Computed values

* pristine Al(110) after an uptake of 6.7 Br atoms nm⁻², recoil ejection of AlBr from the surface, whole-group outward normal kick of AlBr (shared ligands counted), surface bonds 7 Al-Al + 1 Al-Br + 1 Br-Al, Al depth 2.24 Å below the highest atom, 0.90 nm² cell at 0 K: r²SCAN+rVV10 on r²SCAN geometries (remark: the same calculation in r2SCAN missed its lab check on differences between elements' cohesive energies) frozen-fragment dissociation energy for loss of neutral AlBr 3.23 eV
* monoclinic HfO2 in P21/c, Te on O's site, charge +1, spin 1/2, on the O site with 3 Hf at a mean 2.08 Å, about C1 symmetry, nucleus: O with 3 Hf at 2.04 to 2.29 Å, 2.63 Å from the atom with the most spin: HSE06 (remark: this charge is never the stable one) PAW-sphere p spin population of the atom 0.083 electrons
* AlN(0001) with three OH and one H$_{2}$O per four outermost Al atoms, one on each, C atom (in C2H3O2; bonded to 3 H and C) of reacted acetic acid (split into C2H3O2 (on Al) and H (on O)), coverage 1.00 × 10¹⁴ cm⁻²: r²SCAN on r²SCAN+rVV10 geometries (remark: the slab has an unscreened polarization field; the surface is metastable, as it has a lower form; other products may be lower) C Bader charge (ground state) -0.04 e, C Bader charge (core-hole state, incl. hole charge) -1.11 e, increase in the adsorbate's Bader electron population with the core hole (an overestimate of the charge transfer) 0.11
* Li at an Zr site in a-Cu$_{50}$Zr$_{50}$, site average: RPBE on r²SCAN geometries (remark: not checked against measurements; a learned potential made the glass; only 1 site gave a value; sites were chosen for an easy hop of the host's atom) E$_{bind}$ to an adjacent Zr vacancy (> 0 for attraction) -0.01 eV, migration barrier into a neighboring Zr vacancy 0.24 eV
* GaAlAs2 (P-4m2) with C on 6.25% of the As sites (1.4×10²¹ cm⁻³), ordered alloy, periodic array of neutral dopants, at the undoped r2SCAN lattice, no spin-orbit coupling: HSE06 on r²SCAN geometries (remark: not checked against measurements) doping-induced shift of the lowest level of the split conduction band edge -0.053 eV, spectral weight of the lowest sublevel of the split CBM 47 %, energy shift on doping of the second-lowest component of the split conduction band minimum 0.100 eV, spectral weight of the second-lowest sublevel of the split CBM 49 %
* alpha-quartz SiO2 in P3221, interstitial B, net spin 0 μB at charge +3 and 1 μB at charge +2: HISS (remark: one charge is never the lowest (negative U); an unsure charge correction; the carrier changes its orbital on the way; one vibration describes it poorly; such barriers missed their lab check, and real ones can be far lower) classical hole capture barrier at charge +2 from the configuration coordinate diagram 0.04 eV
* aqueous conversion of [Ti(C3H2O4)2(OH)(H2O)]⁻ (octahedral, singlet, ligand bound by 4 carboxyl O) to [Ti(C3H2O4)2(OH)]⁻ (square pyramidal, singlet, ligand bound by 4 carboxyl O), balanced by liquid water; ligand, in any protonation state: malonate: r²SCAN-D4/SMD//B3LYP-D4 with no outer waters (remark: not checked against measurements) ΔG⦵ at 25 °C 14.4 kJ mol⁻¹
* planar-constrained hexagonal h-GaN with 8.33% of the cations replaced by Be and 8.33% by Ge, zero external stress, random alloy modelled by one Ga$_{40}$Be$_{4}$Ge$_{4}$N$_{48}$ SQS: r²SCAN+rVV10 (remark: the same calculation in HSE06 missed its lab check) computed bandgap energy (counting any defect levels) 1.77 eV
* aqueous Si–Si bond cleavage in SiH(SiH$_{3}$)F-SiH$_{3}$ (a cluster model of silicon) by H2O with the assistance of H$_{3}$PO$_{4}$, 3 additional explicit H₂O, etchant at 1 mol L⁻¹, associative reaction path: PBE0-D3(BJ)/SMD//B3LYP-D4 (remark: this method missed its lab check) Gibbs free energy of the reactant complex relative to the separated reactants at 25 °C 12.2 kJ mol⁻¹, G$_{rel}$ of the Si–O bond-forming, H-transfer transition state TS1 (25 °C, zero at separated reactants) 71.8 kJ mol⁻¹, Gibbs energy change from the separated reactants to the first intermediate (adduct) at 25 °C 64.6 kJ mol⁻¹, Gibbs free energy of TS2 (Si–Si bond cleavage) relative to the separated reactants at 25 °C 102.6 kJ mol⁻¹, G$_{rel}$ of intermediate 2 after bond scission and attachment of a new group to the center (25 °C, reference: separated reactants) 98.5 kJ mol⁻¹, ΔG of the product complex vs. separated reactants (25 °C) -57.8 kJ mol⁻¹
* the reaction Si2H6* → SiH3SiH2* + H* on Si-terminated tetragonal MoSi2(112) precovered with 5.6 I per nm², 1.24 nm² cell: rev-vdW-DF2 (remark: not checked against measurements; the surface itself rearranges; the layer rearranges into a higher form than its reference, and a lower one may exist; the search may have missed a lower arrangement of the layer) Δ$_{r}$E for separately adsorbed species -0.06 eV
* 4H-SiC in P63mc, Sc on Si's site next to interstitial C, 4H polytype, charge 0, spin 1/2, on the quasi-cubic site of Si, about Cs symmetry, nucleus: Sc with 6 C at 2.09 to 2.61 Å, part of the defect, 2.34 Å from the atom with the most spin: HSE06 site spin magnetisation (Voronoi-cell integration) 0.141 electrons, PAW-sphere p spin population of the atom 0.005 electrons, d-orbital spin population in the atom's PAW sphere 0.141 electrons
* CH2 adsorbed on Ru(0001) precovered with 1.9 (Cp) per nm², 1.59 nm² cell: RPBE//rev-vdW-DF2 (remark: the same calculation in rev-vdW-DF2 missed its lab check on clean surfaces) formation energy ΔE$_{f}$ with respect to gaseous CH$_{4}$ and H$_{2}$ 1.11 eV
* bare Pd(111), surface Pd atom (bonded to 9 Pd, and to C of the adsorbate; 0.2 Å above the adsorbate-free surface's top heavy atom; one of 5 alike) beside reacted Mo(CO)6 (split into C5MoO5 (on Pd) and CO (on Pd)), coverage 0.95 per nm²: r²SCAN+rVV10 (remark: other products may be lower) minimum bond distance r$_{min}$(Pd–Pd) 2.74 angstrom, longest Pd–Pd bond length 2.90 angstrom, Pd–C bond length to the adsorbate 2.12 angstrom
* periclase (magnesium oxide), technetium-for-magnesium substitution, charge +1, spin 1, about D4h symmetry, nucleus: O with 1 Tc at 2.05 Å and 5 Mg at 2.14 to 2.19 Å, 2.05 Å from the atom with the most spin, mean of 2 alike: HSE06 isotropic part of the ¹⁷O hyperfine tensor -2.01 MHz, ¹⁷O dipolar hyperfine coupling T (A∥ = a$_{iso}$ + 2T) 4.21 MHz, ¹⁷O nuclear quadrupole coupling e²Qq/h -2.34 MHz, η$_{Q}$ 0.00, site spin magnetisation (Voronoi-cell integration) 0.102 electrons, PAW-sphere s spin population of the atom 0.001 electrons
* amorphous mixed oxide of indium, gallium and zinc in the atomic proportions 1:4:1, Ga atom (with a share of the trapped electrons; neighbours O at 1.91, 1.93 and 1.97 Å; nearest metal Zn at 2.56 Å; 3.16 Å from the defect) at interstitial H (charge -1; as a hydroxyl; nearest metals Ga at 2.4 Å, Ga at 2.6 Å, Zn at 2.7 Å, Ga at 2.8 Å and In at 3.0 Å): LAK ΔSCF on r²SCAN geometries (remark: not checked against measurements; a learned potential made the glass; it may ionize in a larger cell; metals trap two of the electrons, and in HSE06 such forms are almost never as stable as charge +1; without the cell's charged background, about 0.2 eV higher per unit of positive charge) gallium 2p core-level binding energy minus its mean value in the film without defects -1.17 eV
* CN adsorbate on the silicon-terminated (110) face of Mo$_{3}$Si already covered by 17.7 additional silicon atoms per square nanometer, cell cross-section 1.35 nm^2: optB88-vdW//rev-vdW-DF2 (remark: the same calculation in rev-vdW-DF2 missed its lab check on clean surfaces; the surface itself rearranges; the search may have missed a lower arrangement of the layer) energy of formation from CH$_{4}$(g), NH$_{3}$(g) and H$_{2}$(g) 2.40 eV, change in adsorption energy relative to the clean surface (positive = weaker binding) -0.07 eV
* bare monoclinic ZrO2(-111), N atom (bonded to 3 Si, and to Zr of the surface) of intact adsorbed trisilylamine, coverage 0.75 per nm²: r²SCAN+rVV10 (remark: at best metastable, as a reacted form is lower) smallest bonded N–Si distance 1.76 angstrom, length of the longest nitrogen–silicon bond 1.93 angstrom, adsorbate–surface N–Zr bond length 2.37 angstrom, perpendicular height above the outermost heavy atom of the adsorbate-free substrate 1.4 angstrom
* gallium zinc oxide (amorphous, 5 Ga per 1 Zn), O atom (of a hydroxyl; neighbours Ga at 1.90 Å (which has 4 O), Ga at 2.04 Å (5 O); H at 0.982 Å; 0.98 Å from the defect) at interstitial H (charge +1; as a hydroxyl; nearest metals Ga at 2.3 Å, Ga at 2.4 Å, Ga at 2.6 Å, Zn at 2.6 Å and Ga at 3.1 Å): HSE06 ΔSCF on r²SCAN geometries (remark: a learned potential made the glass; without the cell's charged background, about 0.2 eV higher per unit of positive charge) oxygen 1s core-level binding energy minus its mean value in the film without defects 1.60 eV
* O_i near the a-SiO$_{2}$/a-InGaZnO$_{4}$ interface, 5.7 Å into the amorphous InGaZnO4 from interface 1, bonded to 1 In + 1 O + 1 Zn at charge +2, bonded to 2 Ga + 1 In + 1 Zn at charge -2, Fermi level at the VBM of amorphous InGaZnO4, against O2 molecules: r2SCAN (remark: one site in one model; the defect moves or rebonds away from this site; not checked against measurements) formation energy (q = 0) 1.12 eV, formation energy (q = -1) 2.40 eV
* amorphous mixed oxide of indium, gallium and zinc in the atomic proportions 1:3:2, Ga atom (neighbours O at 1.87, 1.91, 1.94 and 1.96 Å; H at 1.82 Å; nearest metal Zn at 3.11 Å; 1.82 Å from the defect) at interstitial H (charge -1; as H on metal; nearest metals Ga at 1.8 Å, In at 2.1 Å, Ga at 2.5 Å, Zn at 2.6 Å and Ga at 2.6 Å): r²SCAN ΔSCF (remark: not checked against measurements; a learned potential made the glass; usually not the lowest form at this charge; without the cell's charged background, about 0.2 eV higher per unit of positive charge) gallium 2p core-level binding energy minus its mean value in the film without defects -0.60 eV
* Au_6 on clean RuAl(110), prior to any reaction with the substrate: r²SCAN+rVV10 (remark: this method missed its lab check; a larger cell may hold a lower, longer shape; the program warned about an electronic state; the slab's magnetism may be an artefact) heaped or upright minus flat-lying energy difference 0.44 eV
* Si2N2O in Cmc21, interstitial Ag, in the lowest form on its migration path: PBEsol (remark: the supercell may bias an open shell's anisotropy; not checked against measurements) lowest principal elastic dipole moment at charge 0 (positive sign: defect expands the lattice) 6.7 eV, P$_{2}$ (q = 0), elastic dipole tensor eigenvalue with P$_{1}$ ≤ P$_{2}$ ≤ P$_{3}$ (positive for expansion) 7.6 eV, elastic dipole tensor, max. principal value (q = 0, > 0 for expansion) 7.7 eV
* luzonite Ga3AlAs4 in P-43m, Au on Al's site, an ordered alloy: r²SCAN with HSE06 band edges (remark: such peaks were too low in GaN) free-to-bound emission peak (radiative hole capture, initial q = -2) 0.73 eV
* V_O with added N near the a-ZrO$_{2}$/a-Al$_{2}$O$_{3}$ interface, 0.1 Å from interface 1 on the amorphous Al$_{2}$O$_{3}$ side: HISS (remark: one site in one model; the defect moves or rebonds away from this site; a lower structure may be missing; an unsure charge correction; its depth differs with its charge; not checked against measurements) energy released on binding a free N atom, with the Fermi level at the valence-band maximum of amorphous ZrO$_{2}$ 8.28 eV